| formula | space group | system | functional | remark | result |
|---|---|---|---|---|---|
| alpha-quartz SiO2 | P3221 | S on O's site next to interstitial F, charge +1, atom: F with 1 S at 1.63 Å, part of the defect | PBEsol ΔSCF on r2SCAN geometries | such values missed their lab check, which had only other elements; less sure, as charge may have moved towards the hole | F 1s core-level binding energy shift relative to substitutional F on the O site in charge state +1 -2.22 eV |
| pristine tungsten (110) substrate | - | F atom (bonded to 2 W of the surface) of adsorbed atomic F, at a coverage of 0.88/nm² | RPBE ΔSCF on r2SCAN+rVV10 geometries | not checked against measurements | ΔBE(F 1s) vs. F bonded to H in HF(g) (adsorbate-free surface work function Φ added) -5.37 eV |
| (2×2)-O_hcp/Ru(0001) at θ_O = 0.25 | - | F atom (bonded to Ru of the surface) of reacted NF3 (split into FN (on Ru) and 2 × F (on Ru)), at a coverage of 0.99/nm² | r2SCAN ΔSCF on r2SCAN+rVV10 geometries | not checked against measurements; other products may be lower | ΔBE(F 1s) vs. F bonded to N in NF$_3$(g) (adsorbate-free surface work function Φ added) -7.66 eV; initial-state contribution to the F 1s core-level shift relative to F bonded to N in gas-phase NF$_3$, with the work function of the adsorbate-free surface added -3.56 eV; final-state component ΔE$_{final}$ of the F 1s shift from F bonded to N in NF$_3$ gas, after addition of the work function of the surface without adsorbate -4.10 eV |
| uncovered, distorted (100) face of TaN in its cubic phase | - | F atom (bonded to Mo, and to Ta of the surface; one of 4 alike) of intact adsorbed MoF6, at a coverage of 0.65/nm² | r2SCAN ΔSCF on r2SCAN+rVV10 geometries | not checked against measurements; the thin slab distorts; the surface is metastable, as it has a lower form; the slab is probably too thin, so it may be 0.4 eV off; at best metastable, as a reacted form is lower | ΔBE(F 1s) vs. F bonded to Mo in MoF$_6$(g) (adsorbate-free surface work function Φ added) -5.05 eV; initial-state contribution to the F 1s core-level shift relative to F bonded to Mo in gas-phase MoF$_6$, with the work function of the adsorbate-free surface added -2.62 eV; final-state component ΔE$_{final}$ of the F 1s shift from F bonded to Mo in MoF$_6$ gas, after addition of the work function of the surface without adsorbate -2.43 eV |
| (110) surface of molybdenum with a 2×1 superstructure of oxygen in threefold hollows at half-monolayer coverage | - | F atom (bonded to B, and to Mo of the surface) of intact adsorbed BF3, at a coverage of 0.89/nm² | RPBE ΔSCF on r2SCAN+rVV10 geometries | not checked against measurements | ΔBE(F 1s) vs. F bonded to B in BF$_3$(g) (adsorbate-free surface work function Φ added) -4.33 eV |
| clean (0001)-oriented α-Al$_2$O$_3$ surface | - | F atom (bonded to Mo, and to Al of the surface; one of 2 alike) of intact adsorbed MoF6, at a coverage of 0.73/nm² | PBEsol ΔSCF on r2SCAN+rVV10 geometries | not checked against measurements; partly dissociated, with a bond stretched by over 18%; at best metastable, as a reacted form is lower; a bond of the surface opens | chemical shift ΔE$_b$ of the fluorine 1s binding energy relative to fluorine bonded to molybdenum in MoF$_6$ vapour -2.14 eV |
| bixbyite In$_2$O$_3$ | - | $\mathrm{Ge_{In}}$–$\mathrm{F_{i}}$ complex, charge 0, on the In site with 6 O at 2.18 Å, atom: F with 4 In at 2.17 to 2.68 Å and 6 O at 2.43 to 2.71 Å, part of the defect | PBEsol ΔSCF on r2SCAN geometries | such values missed their lab check, which had only other elements | F 1s core-level binding energy shift relative to substitutional F on the O site in charge state +1 -1.55 eV |
| am-HfO$_2$ with a surface OH concentration of 6.7 per nm² | - | F atom (bonded to Hf of the surface) of reacted XeF2 (split into Xe (with no bond to the surface) and 2 × F (on Hf)), at a coverage of 0.84/nm² | r2SCAN ΔSCF on r2SCAN+rVV10 geometries | not checked against measurements; one small patch, and a learned potential made the glass; other products may be lower | chemical shift ΔE$_b$ of the fluorine 1s binding energy relative to fluorine bonded to xenon in XeF$_2$ vapour -3.59 eV; F 1s BE shift, initial-state part (reference: F bonded to Xe in gas-phase XeF$_2$) -2.65 eV; final-state term of ΔBE(F 1s) vs. gas-phase XeF$_2$ (reference F bonded to Xe) -0.94 eV |
| monoclinic ZrO2 | P21/c | F on O's site next to N on O's site, charge 0, on the O site with 3 Zr at 2.05 to 2.16 Å and the O site with 4 Zr at 2.15 to 2.27 Å, atom: F with 3 Zr at 2.13 to 2.32 Å, 1 N at 2.55 Å and 3 O at 2.55 to 2.74 Å, part of the defect | r2SCAN ΔSCF | such values missed their lab check, which had only other elements | F 1s core-level binding energy shift relative to substitutional F on the O site in charge state +1 -0.39 eV; F 1s BE shift due to initial-state effects, relative to the F-on-O defect at q = +1 -0.34 eV; core-hole screening contribution to the F 1s binding-energy shift with respect to substitutional F_O with charge +1 -0.05 eV |
| amorphous InGaZnO4 with 6.9 OH per nm² | - | F atom (in ClF; bonded to Cl; accepting an H bond from O) of reacted ClF3 (split into ClF2O (with O from the slab, on In) and F (on In)), coverage 0.86 per nm² | PBEsol ΔSCF on r2SCAN+rVV10 geometries | not checked against measurements; one small patch, and a learned potential made the glass; the surface is metastable, as it has a lower form; other products may be lower; less sure, as electrons probably drifted into a level that the hole pulls down | ΔBE(F 1s) relative to the site-averaged value for F bonded to Cl in gas-phase ClF$_3$ -3.92 eV |
| amorphous Si3N4 with 4.3 NH2 and 4.3 NH per nm² | - | F atom (bonded to W, and to Si of the surface) of intact adsorbed WF6, coverage 0.86 per nm² | HSE06 ΔSCF on r2SCAN+rVV10 geometries | not checked against measurements; one small patch, and a learned potential made the glass; the surface is metastable, as it has a lower form; partly dissociated, with a bond stretched by over 18% | chemical shift ΔE$_b$ of the fluorine 1s binding energy relative to fluorine bonded to tungsten in WF$_6$ vapour -4.24 eV |
| clean (100) surface of TiN | - | F atom (bonded to Ti of the surface; one of 3 alike) of reacted ClF3 (split into Cl (on Ti) and 3 × F (on Ti)), at a coverage of 0.86/nm² | RPBE ΔSCF on r2SCAN+rVV10 geometries | not checked against measurements; other products may be lower | F 1s BE shift (adsorbate-free surface's work function added, ref. average of the inequivalent Cl-bonded F atoms in ClF$_3$ gas) -6.50 eV |
| Ir(111)-(2×2)-O (θ = 1/4, fcc sites) | - | F atom (bonded to Ir of the surface) of reacted CF2 (split into CF (on Ir and O) and F (on Ir)), at a coverage of 0.98/nm² | PBEsol ΔSCF on r2SCAN+rVV10 geometries | not checked against measurements; other products may be lower | ΔBE(F 1s) vs. F bonded to C in CF$_2$(g) (adsorbate-free surface work function Φ added) -7.68 eV |
| clean NiSi(010) (Pnma setting, b the shortest axis) | - | F atom (bonded to C; one of 2 alike) of intact adsorbed CF2, at a coverage of 0.89/nm² | RPBE ΔSCF on r2SCAN+rVV10 geometries | not checked against measurements; the thin slab distorts; the surface is metastable, as it has a lower form; at best metastable, as a reacted form is lower; a bond of the surface opens | ΔBE(F 1s) vs. F bonded to C in CF$_2$(g) (adsorbate-free surface work function Φ added) -4.84 eV |
| alpha-GaN | - | $\mathrm{P_{N}}$–$\mathrm{F_{i}}$ complex, charge -1, atom: F with 3 Ga at 1.95 to 2.13 Å, 5 N at 2.34 to 2.47 Å and 1 P at 2.37 Å, part of the defect | r2SCAN ΔSCF | such values missed their lab check, which had only other elements | F 1s core-level binding energy shift relative to substitutional F on the N site in charge state +2 -3.76 eV; F 1s BE shift due to initial-state effects, relative to the F-on-N defect at q = +2 -4.24 eV; core-hole screening contribution to the F 1s binding-energy shift with respect to substitutional F_N with charge +2 0.48 eV |
| clean (110) surface of InP | - | F atom (bonded to In of the surface) of reacted XeF2 (split into Xe (with no bond to the surface), F (on P) and F (on In)), at a coverage of 0.68/nm² | PBEsol ΔSCF on r2SCAN+rVV10 geometries | not checked against measurements; other products may be lower | chemical shift ΔE$_b$ of the fluorine 1s binding energy relative to fluorine bonded to xenon in XeF$_2$ vapour -3.94 eV |
| diamond cubic Si | Fd-3m | Te on Si's site next to interstitial F, charge +1, atom: F with 1 Si at 1.71 Å, part of the defect | HSE06 ΔSCF on r2SCAN geometries | such values missed their lab check, which had only other elements; one k-point can split like atoms by about 0.3 eV | F 1s core-level binding energy shift relative to interstitial F in charge state +1 -2.86 eV |
| clean (10$\bar{1}$0) surface of AlN | - | F atom (bonded to W; F-W 1.82 Å; one of 2 alike) of intact adsorbed WF6, at a coverage of 1.08/nm² | PBEsol ΔSCF on r2SCAN+rVV10 geometries | not checked against measurements; partly dissociated, with a bond stretched by over 18%; at best metastable, as a reacted form is lower; less sure, as electrons probably drifted into a level that the hole pulls down | chemical shift ΔE$_b$ of the fluorine 1s binding energy relative to fluorine bonded to tungsten in WF$_6$ vapour -2.34 eV |
| bare Ge(100), with buckled dimers (p(2×2)) | - | F atom (bonded to Ge of the surface) of reacted NF3 (split into F2N (on Ge) and F (on Ge)), coverage 0.78 per nm² | HSE06 ΔSCF on r2SCAN+rVV10 geometries | not checked against measurements; other products may be lower | chemical shift ΔE$_b$ of the fluorine 1s binding energy relative to fluorine bonded to nitrogen in NF$_3$ vapour -6.06 eV |
| clean (110) surface of RuAl | - | F atom (bonded to W, and to Al of the surface; F-W 2.18 Å, F-surface Al 1.86 Å; one of 2 alike) of intact adsorbed WF6, at a coverage of 1.00/nm² | RPBE ΔSCF on r2SCAN+rVV10 geometries | not checked against measurements; partly dissociated, with a bond stretched by over 18%; at best metastable, as a reacted form is lower | ΔBE(F 1s) vs. F bonded to W in WF$_6$(g) (adsorbate-free surface work function Φ added) -4.07 eV |
| bare NiAl(110) | - | F atom (bonded to Al of the surface) of reacted SF4 (split into S (on Al and Ni), 2 × F (on Al and Ni) and 2 × F (on Al)), coverage 1.08 per nm² | RPBE ΔSCF on r2SCAN+rVV10 geometries | not checked against measurements; other products may be lower | F 1s BE shift (adsorbate-free surface's work function added, ref. average of the inequivalent S-bonded F atoms in SF$_4$ gas) -5.06 eV |
| 4H-SiC | - | $\mathrm{F_{C}}$–$\mathrm{V_{C}}$ complex, 4H polytype, charge -1, on the C site with 4 Si at 1.89 Å, atom: F with 1 Si at 1.62 Å, part of the defect | r2SCAN ΔSCF | such values missed their lab check, which had only other elements | F 1s core-level binding energy shift relative to substitutional F on the C site in charge state +1 -2.09 eV; F 1s BE shift due to initial-state effects, relative to the F-on-C defect at q = +1 -2.18 eV; core-hole screening contribution to the F 1s binding-energy shift with respect to substitutional F_C with charge +1 0.09 eV |
| pristine copper (111) substrate | - | F atom (bonded to 3 Cu of the surface; one of 2 alike) of reacted NF3 (split into FN (on Cu) and 2 × F (on Cu)), at a coverage of 1.14/nm² | r2SCAN ΔSCF on r2SCAN+rVV10 geometries | not checked against measurements; other products may be lower | ΔBE(F 1s) vs. F bonded to N in NF$_3$(g) (adsorbate-free surface work function Φ added) -6.96 eV; initial-state contribution to the F 1s core-level shift relative to F bonded to N in gas-phase NF$_3$, with the work function of the adsorbate-free surface added -3.04 eV; final-state component ΔE$_{final}$ of the F 1s shift from F bonded to N in NF$_3$ gas, after addition of the work function of the surface without adsorbate -3.92 eV |
| cubic CaF$_2$ | - | $\mathrm{V_{F}}$–$\mathrm{H_{i}}$ complex, charge 0, atom: F with 4 Ca at 2.35 to 2.36 Å, 2.7 Å from the defect | HSE06 ΔSCF on r2SCAN geometries | such values missed their lab check, which had only other elements; the H fills the vacancy | F 1s BE shift vs. pristine crystal -0.04 eV |